At the Boltzmann equation in PET-MAD (on a structure that the potential relaxed and DFT didn't) level, marcasite FeS2 (space group Pnnm) (temperature: 300, grain: 50) shows an average lattice thermal conductivity at 300 K from the Boltzmann transport equation with a machine-learned potential of 49.00 W/mK, a largest principal value of the lattice thermal conductivity tensor at 300 K (machine learning interatomic potential, phonon BTE) of 62.90 W/mK, a κL along the lowest-κ direction at 300 K (MLIP, BTE) of 40.3 W/mK, an anisotropy factor κ_lat(max)/κ_lat(min) at T = 300 K from the BTE with MLIP force constants of 1.56, an average isotopically pure lattice thermal conductivity at 300 K (BTE, machine-learning potential) of 52.60 W/mK and a MLIP-predicted mean relative line width of the phonon modes at 300 K from the Peierls-Boltzmann equation of 0.2 %. Measurements on FeS2 (pyrite, Pa-3) find a thermal conductivity of 37.9 W/(m K) (273 K). At the the Bethe-Salpeter equation (on r2SCAN's bands) level, tetragonal RbLiS (space group P4/nmm) shows a lowest singlet exciton binding energy from the Bethe–Salpeter equation of 0.390 eV, an energy separation from S1 to the first bright excitonic state of 0.000 meV and a total oscillator strength f_tot of the first bright exciton of 1.73 per nm³.